Simulation summary

PBEsol predicts that a (110) thin film of Nb₈Mo (t ≈ 14 Å, outermost Nb atoms replaced with Ti) has a magnetic moment of 0.3 μB per atom. r²SCAN+rVV10 predicts that the (11-20) face of rhombohedral La₂FeCoO₆ (R-3) (film thickness 8.2 Å) has a magnetic moment of 0.6 μB per atom. HISS predicts that monoclinic BaMnAs₂O₈ (C2/m) (remark: not the ground state) has a magnetic moment of 0.2 μB per atom. LDA predicts that tetragonal MnCoFe₂Pd₆Ni₆ (I4mm) has a magnetic moment of 1.1 μB per atom. SCAN predicts that Fe6CoPt (P4/mmm) has a magnetic moment of 2.4 μB per atom. PBEsol gives the (001) face of orthorhombic CoNi (Pnma) (film thickness 9.9 Å) a magnetic moment of 1.2 μB per atom. r2SCAN predicts that cubic Co₃AgAl₄ (Im-3m) has a magnetic moment of 0.3 μB per atom. PBEsol predicts that monoclinic PtCoNiCu₃ (Cm) has a magnetic moment of 0.3 μB per atom. PBEsol gives the (001) face of orthorhombic Ti₅NbZn₆ (Immm) (film thickness 5.9 Å) (remark: doubtful) a magnetic moment of 0.1 μB per atom. r2SCAN predicts that orthorhombic MnFeCo₄Ni₄ (Pmm2) has a magnetic moment of 1.7 μB per atom. PBEsol gives the (10-10) face of hexagonal Mn₂ZnC (P6₃/mmc) (film thickness 9.7 Å) a magnetic moment of 0.9 μB per atom. HISS predicts that a (100) thin film of TaCo₂Ni (with a thickness of about 9 Å) has a magnetic moment of 0.7 μB per atom. HSE06 predicts that orthorhombic CoCuPt₂NiAl₅ (Amm2) has a magnetic moment of 0.1 μB per atom. vdW-DF-C09 gives monoclinic manganous carbonate (P2/c) (remark: not the ground state) a magnetic moment of 1.0 μB per atom. PBEsol gives the (11-20) face of trigonal PbMn₂O₆ (P-31m) (film thickness 4.9 Å) (remark: not the ground state) a magnetic moment of 0.4 μB per atom. r2SCAN predicts that the (001) surface of wolframite-type FeVO4 (P2/c) (7.1 Å film) (remark: not the ground state) has a magnetic moment of 0.8 μB per atom. PBEsol gives the (10-10) face of trigonal NiAgCu₄ (P-3m1) (film thickness 9.0 Å) a magnetic moment of 0.0 μB per atom. LDA+SOC predicts that the (100) face of tetragonal LaPdMnGe₂ (I-4m2) (film thickness 4.2 Å) has a magnetic moment of 0.6 μB per atom. HSE06 predicts that BaSr2FeO5 (Immm) has a magnetic moment of 0.4 μB per atom. PBEsol gives the (100) face of orthorhombic Fe₃PtNi₂ (Pmma) (film thickness 5.5 Å) a magnetic moment of 1.8 μB per atom. PBEsol gives the (100) face of tetragonal CrMnAl (I4mm) (film thickness 4.2 Å) (remark: doubtful: the cell's symmetry or starting geometry may have kept it from a lower structure) a magnetic moment of 0.5 μB per atom. vdW-DF2 gives orthorhombic Rb₂Co₂NiS₄ (Fmmm) a magnetic moment of 0.2 μB per atom. LDA predicts that tetragonal CoNiPt₂ (P4/mmm) has a magnetic moment of 0.8 μB per atom. HSE06 predicts that a (100) thin film of IrNi₄ (film thickness ~8 Å, {310}-oriented with respect to the parent cubic axes, Fe in place of the outermost Ni) has a magnetic moment of 1.3 μB per atom. r2SCAN gives the (110) face of tetragonal Nb₂MoCo (P4/mmm) (film thickness 6.7 Å) a magnetic moment of 0.3 μB per atom. PBEsol gives the (110) face of inverse Heusler Mn₂CoSb (film thickness 6.3 Å) (remark: doubtful) a magnetic moment of 1.3 μB per atom. PBEsol gives the (001) face of orthorhombic Co₃PdNi (Cmcm) (film thickness 4.0 Å) a magnetic moment of 1.3 μB per atom. r2SCAN gives tetragonal neptunium(IV) chloride (I4₁/amd) a magnetic moment of 0.6 μB per atom. r2SCAN gives cubic MnCu₂Ga (Fm-3m) a magnetic moment of 1.0 μB per atom. LDA predicts that the (010) face of monoclinic Sc₂MnFeCGe₂ (Cm) (film thickness 5.5 Å) has a magnetic moment of 0.3 μB per atom. PBEsol+SOC gives the (110) face of orthorhombic CoNiSi (Pnma) (film thickness 4.4 Å) a magnetic moment of 0.3 μB per atom. r2SCAN predicts that the (11-20) face of trigonal LiMnIrO₆ (P312) (film thickness 5.0 Å) has a magnetic moment of 0.3 μB per atom.